Simulation summary

r²SCAN gives Mg on the Si site at the (113) twin boundary in C54 TiSi2 (on the Si site 0.4 Å from the boundary plane, 1 solute atom per 0.72 nm², a < b < c setting) (remark: not checked against measurements; the solute relaxes over 1 Å off that site) a segregation energy relative to a substitutional site in bulk TiSi2 (negative = favorable segregation) of -0.98 eV.